compound	space group	case	functional	remark	net spin magnetic moment per cell [μB]	largest local spin magnetic moment μ_spin [μB]
palladium selenite	-	neutral V_Se in a sheet, calculated in a cell of 20 atoms	DFT-PBE	-	2	0.316
Hf3SSe5	P3m1	Br_Se (site 1 of 5), site fraction 1/20	AM05	doubtful	0.002	0.000
ilmenite nickel titanate	-	Cr_Ni, site fraction 1/8	DFT-r2SCAN	not the ground state	16	2.395
TiGeO4	C2/c	Nb substituting for Ti, 1 in 4	BLYP	-	1	0.257
Na2WO4	Fd-3m	neutral W vacancy, 56-atom cell	DFT-PBEsol	-	6	1.317
Mg2SSe	R3m	neutral V_Mg (next to 3 S and 1 Se), calculated in a cell of 32 atoms	DFT-r2SCAN	-	2	0.381
Al2InGaO6	P-3m1	Cl substituting for O (next to 1 Al and 3 Ga), 16.7% Cl	DFT (LDA)	doubtful	0.370	0.149
quartz (silica)	P3121	neutral V_Si, calculated in a cell of 27 atoms	DFT-PBE	-	4	0.795
Zn2MgO3	I-4m2	neutral V_Mg, biaxially strained by -2.4% in the (001) plane, cell of 30 atoms	RPBE	-	1.944	0.213
Mg3S2Se	P3m1	Ag_Mg (next to 3 S and 1 Se), site fraction 1/12	BLYP	doubtful: the moment doesn't fit the electron count, so bands are partly filled on this k-mesh	0.732	0.162
Al5BN6	R3	neutral B_i, calculated in a cell of 48 atoms	DFT-r2SCAN	-	1	0.268
MoWSe3Te	P3m1	P_Te, site fraction 1/4	rev-vdW-DF2	doubtful: the moment doesn't fit the electron count, so bands are partly filled on this k-mesh	0.628	0.095
2H β-gallium selenide	-	Bi_Se, 6.25% Bi-doped, under -0.8% (0001) epitaxial strain	PBE+D3(BJ)	doubtful: the moment doesn't fit the electron count, so bands are partly filled on this k-mesh	0.556	0.118
YScInN3	P3m1	Pb substituting for In, 1 in 4	DFT-r2SCAN	-	0.916	0.200
Ru2LaKO6	Amm2	Sb_Ru, site fraction 1/6	DFT-PBE	doubtful	0.008	0.010
ZrHfGe2O8	C2	In_Ge (site 1 of 2), site fraction 1/4	TPSS	-	1	0.100